Compound	Symmetry	System	Theory	Remark	Result
Bi2Te3	C2/m	Zr incorporated on the Bi sublattice, 4i site, fractional coordinates 0.23, 0, 0.69, growth regime where this defect forms most readily	r2SCAN+rVV10 with HSE06 band edges	-	defect formation energy of the +1 charge state for EF at the valence band edge 0.18 eV; defect formation energy of the 0 charge state for EF at the valence band edge 0.71 eV; defect formation energy of the -1 charge state for EF at the valence band edge 1.65 eV
SiB3	Imma	C incorporated on the Si sublattice, 8i site, fractional coordinates 0.23, 0.25, 0.56, growth regime where this defect forms most readily	r2SCAN with HSE06 band edges	-	defect formation energy of the 0 charge state for EF at the valence band edge 2.44 eV; defect formation energy of the -1 charge state for EF at the valence band edge 4.13 eV; defect formation energy of the -2 charge state for EF at the valence band edge 6.48 eV
SrAl2S4	Fddd	Eu on Sr's site, site 8a at 0.12 0.12 0.12, in the growth that favours it most	r2SCAN with HSE06 band edges	-	defect formation energy of the +1 charge state for EF at the valence band edge -1.23 eV; defect formation energy of the 0 charge state for EF at the valence band edge -0.08 eV; defect formation energy of the -1 charge state for EF at the valence band edge 5.08 eV
SnTiO4	Cmmm	O vacancy, Wyckoff position 4j (0, 0.19, 0.5), chemical potential limit giving the lowest defect formation energy	r2SCAN with HSE06 band edges	further charges may be stable; By its imaginary polar vibration the perfect crystal would distort at 0 K, and these numbers are for the undistorted form	defect formation energy of the +2 charge state for EF at the valence band edge -4.00 eV; defect formation energy of the 0 charge state for EF at the valence band edge 1.39 eV